{"formula": "HfCp(NMe2)3 adsorbed on Si(100)-(2×1), with one F on each dimer atom", "case": "intact molecule, surface coverage 0.85 nm^-2", "xc": "ωB97M-V//r2SCAN+rVV10", "remark": "not checked against measurements; partly dissociated, with a bond stretched by over 18%; at best metastable, as a reacted form is lower in r2SCAN+rVV10", "ΔE_ads (negative means binding) [eV]": -1.46}
{"formula": "free-standing HfO2(111) (cubic P-43m parent phase, thickness of 5 cation layers)", "case": "bare surfaces, constrained to its original symmetry", "xc": "r2SCAN+rVV10", "remark": "not checked against measurements; keeps its phase only while its symmetry is held", "surface stress f_xx (x along the 7.16 Å cell edge, tensile > 0) [N/m]": 5.99, "surface stress f_⊥ (perpendicular to the 7.16 Å cell edge, positive for tension) [N/m]": 5.98, "magnitude of the surface shear stress along the 7.16 Å cell edge [N/m]": 0.01}
{"formula": "gas-phase reaction NbF4(hmds) → NbF4 + hmds", "case": "hmds: bis(trimethylsilyl)amido", "xc": "a collision-limit estimate on CCSD(T)//PBE0-D3(BJ)", "remark": "not checked against measurements", "log10 of the upper-bound first-order rate constant (s⁻¹) in the high-pressure limit at 200 °C": -21.7, "log10 of the upper-bound first-order rate constant (s⁻¹) in the high-pressure limit at 300 °C": -14.2, "log10 of the upper-bound first-order rate constant (s⁻¹) in the high-pressure limit at 400 °C": -8.9}
{"formula": "H atom loss from gaseous CrO2H2 to form CrO2H", "xc": "PBE0-D3(BJ)//ωB97X-D3(BJ)", "remark": "not checked against measurements; the double hybrid and the other functionals disagree", "dissociation energy at 0 K [eV]": 2.01}
{"formula": "α-cristobalite SiO2(101) with 4.9 Q³ silanols/nm²", "case": "surface O atom (bonded to Si, and to Si of the adsorbate; 0.1 Å above the adsorbate-free surface's top heavy atom) beside the adsorbed product of the step O-SiH2I* + H2O → O-SiH2(OH)* + HI (earlier: SiH2I2 binds at O-H and loses I as HI), adsorbed at an areal density of 0.61/nm²", "xc": "PBEsol ΔSCF on r2SCAN+rVV10 geometries", "remark": "its lab check passed, but had no case like this; the product may have lower forms", "oxygen 1s ionisation energy referred to the adsorbate-free surface's vacuum level after calibration against a single measured line [eV]": 537.97, "XPS chemical shift of O 1s from the substrate component [eV]": 0.03}
{"formula": "amorphous Ga-Zn-O with Ga:Zn = 1:1", "case": "90 O atoms, defect-free quenched configuration #2", "xc": "r²SCAN", "remark": "not checked against measurements; a learned potential made the glass", "standard deviation of the initial-state O 1s core-level shift across atoms [eV]": 0.38, "initial-state min(E_B) − ⟨E_B⟩ for O 1s [eV]": -0.78, "ΔBE_max(O 1s) (initial-state approximation, referenced to the site average) [eV]": 0.87}
{"formula": "gaseous Sn(iPr)(NMe2)3", "case": "name: tris(dimethylamido)(isopropyl)tin", "xc": "ωB97X-D3(BJ)", "zero-point energy [eV]": 9.265}
{"formula": "gas-phase reaction e + PbOF → PbO + F⁺ + 2e", "xc": "B2GP-PLYP-D3(BJ)//ωB97X-D3(BJ)", "remark": "not checked against measurements", "thermochemical threshold E_th(0 K) [eV]": 19.88}
{"formula": "tetragonal (P4mm) BaTiO3(001) sandwiched between short-circuited Pt(001) electrodes", "case": "21 cation planes thick, ending in BaO, fcc Pt strained to fit the film, abrupt single-domain model", "xc": "RPBE on r2SCAN+rVV10 geometries", "remark": "not checked against measurements", "out-of-plane electric field in the film (negative when opposite to the polarization) [MV/cm]": 1.0}
{"formula": "hydroxyl-covered (0001) face of alpha-Al2O3 with 15.3 bridged OH groups/nm²", "case": "band of the O-H stretch of hydrogen-bonded OH bonded to two Al and Hf (2 modes per cell) at the reacting site after the step O-H* + HfCl4 → O-HfCl3* + HCl, computational cell 1.4 nm² in area", "xc": "rev-vdW-DF2", "remark": "such values missed their lab check in r2SCAN+rVV10; the product may have lower forms", "intensity-weighted ⟨ν̃_harm⟩ [cm^-1]": 3209}
{"formula": "amorphous In-Ga oxide (In:Ga = 1:2)", "case": "O atom (bonded to 1 In and 3 Ga; to 1 In and 2 Ga without the defect; 3.02 Å from the defect) at interstitial H (charge -1; as a hydroxyl; nearest metals Ga at 2.3 Å, Ga at 2.5 Å, In at 2.7 Å, Ga at 2.9 Å and In at 3.1 Å)", "xc": "LAK on r2SCAN geometries", "remark": "such values missed their lab check; a learned potential made the glass; metals trap two of the electrons, and in HSE06 such forms are almost never as stable as charge +1", "oxygen-17 quadrupolar coupling C_Q [MHz]": -3.44}
{"formula": "Ru self-diffusion along the Σ7 (0001) twist grain boundary in hcp Ru", "xc": "RPBE", "remark": "the same calculation in r2SCAN missed its lab check", "diffusion barrier of the Ru vacancy along [3-1-20] [eV]": 1.48, "diffusion barrier of the Ru vacancy along [-15-40] [eV]": 1.48, "ruthenium self-interstitial migration barrier, [3-1-20] direction [eV]": 0.38, "ruthenium self-interstitial migration barrier, [-15-40] direction [eV]": 0.38}
{"formula": "a-InGaZnO4", "case": "O atom (bonded to 1 In, 1 Ga and 2 Zn; to 2 In, 1 Ga and 2 Zn without the defect; 3.16 Å from the defect) at an O vacancy (charge 0; the missing O was bonded to 2 In, 1 Ga and 1 Zn; nearest metals In at 2.0 Å, In at 2.1 Å, Ga at 2.4 Å, Zn at 2.4 Å and In at 3.2 Å)", "xc": "r²SCAN", "remark": "not checked against measurements; a learned potential made the glass; with the core hole its sign may differ", "initial-state ΔBE(O 1s) vs. the O mean in the defect-free film [eV]": -0.46, "ΔE_B(O 1s, initial state) with respect to the same site in the defect-free cell [eV]": -0.20}
{"formula": "oxidative attack of H2O2 on the Si–Si bond of SiHF2–SiH3 (a cluster representing silicon) in water", "case": "3 more waters included explicitly, 1 mol dm⁻³ etchant, oxidation proceeds stepwise", "xc": "r2SCAN-D4/SMD//B3LYP-D4", "remark": "this method missed its lab check", "Gibbs free energy barrier at 25 °C (largest rise from the reactants or any preceding minimum) [kJ mol⁻¹]": 23.6, "log10 k (Eyring, per bond, k in s⁻¹, 25 °C, 1 M etchant)": 8.7}
{"formula": "an isolated pair of neutral Cu and Lu atoms", "case": "lowest electronic state found, spin-unrestricted", "xc": "scalar-relativistic r2SCAN", "S² expectation value at an internuclear distance of 1.4 Å": 2.17, "S² expectation value at an internuclear distance of 1.5 Å": 2.15, "S² expectation value at an internuclear distance of 1.6 Å": 2.01, "S² expectation value at an internuclear distance of 1.8 Å": 2.02, "S² expectation value at an internuclear distance of 2 Å": 0.00, "S² expectation value at an internuclear distance of 2.2 Å": 0.00}
{"formula": "near-interface V_O in a HfO2/SiO2/Si(001) heterostructure", "case": "1.6 Å into the amorphous SiO2 from interface 2, the first interface of SiO2 with HfO2, at a site bonded to 2 Si, Fermi level at the VBM of Si, against O2 molecules", "xc": "r²SCAN", "remark": "one site in one model; not checked against measurements", "E_form(q = 0) [eV]": 5.32}
{"formula": "C40 VSi2", "sg": "P6222", "xc": "PBEsol + Boltzmann transport", "remark": "the same calculation in r2SCAN missed its lab check", "a-axis phonon-limited resistivity at 373 K [uOhm cm]": 79.6, "electron-phonon resistivity at 373 K along [001] [uOhm cm]": 42.0, "direction-averaged phonon-limited resistivity at 373 K [uOhm cm]": 61.3}
{"formula": "transition state of the gas-phase oxygen transfer Ru(tmm)(CO)2 + N2O → RuO(tmm)(CO)2 + N2", "case": "singlet path; tmm: trimethylenemethane", "xc": "ωB97X-D3(BJ)", "breaking N–O bond length [Å]": 1.63, "Mayer bond order (MBO) of the N–O bond being broken": 0.55, "interatomic distance R(Ru-O) of the incipient bond [Å]": 1.98, "MBO of the forming Ru–O bond": 0.72}
{"formula": "surface reaction Ir(CH2CHCH2)3_ads → Ir(CH2CHCH2)2(CH2CCH2)_ads + H_ads on single-crystal Ir(111)", "xc": "rev-vdW-DF2", "remark": "this method missed its lab check", "transition-state energy relative to the adsorbed reactant [eV]": 0.36, "E_a,app (from the gas-phase reactant) [eV]": -1.00}
{"formula": "c-indium(III) oxide", "case": "vacancy–hydrogen complex (Va_O–H_i), charge +1, C1 symmetry, local vibrational mode: the 2nd highest of 3", "xc": "PBEsol at r2SCAN's lattice", "remark": "the H fills the vacancy", "harmonic wavenumber [cm^-1]": 737}
{"formula": "protolytic elimination of HCl from SiCl(CH3)3 + HI to form SiI(CH3)3 in the gas phase", "xc": "CCSD(T)//ωB97X-D3(BJ)", "reaction enthalpy ΔH_r (298 K) [kJ mol⁻¹]": 12.6}
{"formula": "saddle point for the gas-phase In(CH3)3 + HCl → In(CH3)2Cl + CH4 protonolysis reaction", "case": "singlet PES", "xc": "ωB97X-D3(BJ)", "interatomic distance R(H-C) of the incipient bond [Å]": 1.62, "MBO of the forming H–C bond": 0.26}
{"formula": "non-crystalline In–Ga–Zn oxide with [In]:[Ga]:[Zn] = 1:3:2", "case": "random atom, defect-free", "xc": "HSE06 ΔSCF on r2SCAN geometries", "remark": "not checked against measurements; a learned potential made the glass", "mean shift in O 1s core-electron binding energy (ΔCEBE) across the 4 sites whose first coordination shell is 1 In, 1 Ga and 1 Zn, measured from the O average in the defect-free film [eV]": -0.37, "Zn 2p BE shift vs. the defect-free film's Zn mean (average of 12 sites) [eV]": -0.10, "Zn 2p core-level shift (CLS) from the mean Zn 2p BE of the defect-free film, minimum across 12 sites [eV]": -0.47, "shift in Zn 2p core-electron binding energy (ΔCEBE) from the Zn average of the film without defects, maximum of 12 sites [eV]": 0.36, "site-to-site variation (1σ) in the Zn 2p core-level shift across 12 sites [eV]": 0.22, "mean Zn 2p core-level binding-energy shift over the 5 sites bonded to 4 O (relative to the Zn mean in the defect-free film) [eV]": -0.15}
{"formula": "adsorbed cyclo[CH2CH2CH2CHCH] on the Al-terminated Al3Ti(110) surface", "xc": "rev-vdW-DF2", "zero-point energy change on adsorption (ΔZPE) [eV]": 0.01, "net Bader charge of the adsorbate [e]": -0.07, "change in work function due to adsorption of one adsorbate per 1.4 nm² [eV]": -0.48, "highest harmonic wavenumber of the adsorbate [cm^-1]": 3087}